First-principles data

According to r²SCAN, La<sub>2</sub>SiI (P6<sub>3</sub>/mmc) has a cell volume per atom of 33.7 Å³ per atom.

At the HSE level, ScTeCl (C2/m) shows a calculated minimum direct band gap of 1.82 eV.

According to DD-r2SCANH with spin-orbit coupling, demicheleite-(I) (BiSI) (Pnma) has a smallest vertical gap relative to the band gap E<sub>g</sub>, both from DD-r2SCANH of 0.03 eV.

According to DD-r2SCANH with spin-orbit coupling, orthorhombic Bi<sub>2</sub>SiO<sub>5</sub> (Cmc2<sub>1</sub>) has a smallest vertical gap relative to the band gap E<sub>g</sub>, both from DD-r2SCANH of 0.07 eV.

At the r2SCAN, of the electrons alone level, α-PbO2-type SnO2 (Pbcn) shows a birefringence of 0.042 and a real part of the refractive index of 2.046. Experiment gives SnO2 (cassiterite (rutile), P42/mnm) a size of the birefringence of 0.097 (at 589 nm). Experiment gives SnO2 (rutile, P42/mnm) a refractive index of 2.006.

At the r²SCAN level, Na3TmTl4 (I-4m2) shows a formation energy per atom of -0.25 eV per atom.

At the r2SCAN+rVV10 level, Ni<sub>3</sub>Li<sub>5</sub>N<sub>3</sub> (P-62m) shows a lowest principal plasma energy of 1.26 eV, a flat-surface absorptance averaged over the solar spectrum of 54 %, a Q<sub>LSP</sub> (−ε′/ε″) at 633 nm of 0.26, a spectral reflectance at 633 nm of 47 %, a light transmittance τ<sub>v</sub> of a layer of thickness 10 nm under daylight illumination of 63 % and a reflectance difference between polarizations at 633 nm of 63 points.

At the r²SCAN level, TiFeS (F-43m) shows a cell volume per atom of 13.0 Å³ per atom.

At the the learned potential PET-MAD, at its own relaxed structure and not DFT's level, Sc3ON (P3m1) shows an equilibrium volume predicted by a machine-learned interatomic potential of 13.78 Å³ per atom, a MLIP formation energy (MLIP-relaxed structures) of -2.118 eV per atom and a ML-potential decomposition energy (negative if stable, all structures relaxed with the same potential) of 115 meV/atom.

According to HSE, Ti<sub>3</sub>Mg<sub>2</sub>B<sub>2</sub>O<sub>4</sub> (R-3m) has a formation energy per atom of -2.22 eV per atom.

At the r2SCAN+rVV10 level, Zr<sub>2</sub>NH<sub>2</sub> (P-3m1) shows a volumetric mass density of 6.47 g/cm³, an energy above the lowest-energy combination of other phases of -6 meV/atom, a crystal binding energy relative to isolated atoms of 5.49 eV per atom and a DOS(E<sub>F</sub>) of 0.33 per eV per atom.

According to rev-vdW-DF2, PbGeBr<sub>2</sub>Cl<sub>2</sub> (P1) has a volumetric mass density of 4.75 g/cm³.

At the HSE level, ZrCdBr<sub>6</sub> (P-31c) shows a calculated energy band gap of 3.57 eV.

According to HSE, K2NiF4-type Ca<sub>2</sub>GeO<sub>4</sub> (I4/mmm) has a formation energy per atom of -2.52 eV per atom.

According to r²SCAN, Sb<sub>2</sub>O<sub>5</sub> (C2/c) has a formation energy per atom of -1.42 eV per atom. In the lab, it shows a formation enthalpy of -971.9 kJ/mol, or -1.439 eV/atom (298 K).

At the r2SCAN+D3 level, BiNbO4 (Cc) shows a total width of the hyperbolic bands of 590 cm^-1 and a min. optical phonon freq. of 69 cm^-1.

At the r2SCAN, for the best-conducting or the mean polarisation level, Sr4NiAg (Pmc21) shows a lowest plasmon energy ħω_p (highest-conductivity or averaged polarization) of 4.92 eV.

At the HSE level, MgInCl3 (Pm-3m) shows a calculated energy band gap of 4.35 eV.

At the r2SCAN+rVV10 level, hexagonal K<sub>3</sub>Sb shows a calculated energy band gap of 0.80 eV. Experimentally, it has a band gap of 1.1 eV (α).

According to r2SCAN, from the optical spectrum, Li2RhPb (F-43m) has a Drude plasma frequency of 6.41 eV.

At the an optimally tuned hybrid (PBE-based, with a spin-orbit correction) level, InCa<sub>2</sub>S<sub>2</sub>Br<sub>3</sub> (C2/m) shows a calculated direct–fundamental bandgap difference (optimally tuned hybrid functional) of 0.00 eV.

At the r2SCAN+rVV10 level, K<sub>2</sub>TeI<sub>2</sub>Br<sub>4</sub> (I4/m) shows a total magnetic moment per atom of 0.00 μ_B/atom.

At the PBEsol, harmonic level, NaAgBi2S4 (C2/m) (element: Ag) shows a lowest zone-centre optic phonon wavenumber calculated with PBEsol (negative when imaginary) of 51 cm^-1, a highest zone-centre vibrational frequency in PBEsol neglecting LO–TO splitting of 250 cm^-1, a min ω<sub>ph</sub>(q) over cell-doubling q (PBEsol, < 0 if imaginary) of 33 cm^-1, a PBEsol frequency of the most unstable phonon mode (negative, or 0 if no mode is unstable) of 0 cm^-1, a maximum phonon frequency (PBEsol) of 261 cm^-1 and a ⟨ω<sub>ph</sub>⟩ from PBEsol of 137 cm^-1.

According to HSE, InGaN2 (P3m1) has a formation energy per atom of -0.16 eV per atom.